At the r2SCAN+rVV10 level, C2KNaPd (space group P-3m1, no. 164) shows a calculated lowest direct bandgap of 1.21 eV.
According to DFT-r2SCAN, CoGe2Mn (space group P21, no. 4) has a density ρ of 8.26 g/cm³, a formation energy with respect to competing phases of 171 meV/atom, a cohesion energy of 3.93 eV/atom and an electronic DOS g(E_F) of 0.48 per eV per atom.
According to DFT-r2SCAN, LaPt (space group Cmcm) (no spin) has a density ρ of 10.96 g/cm³, a cohesion energy of 6.08 eV/atom and an electronic DOS g(E_F) of 0.741 per eV per atom.
According to r2SCANh, GeIrO4 (space group P-421m, no. 113) has a calculated lowest direct bandgap of 1.39 eV and a density ρ of 9.18 g/cm³.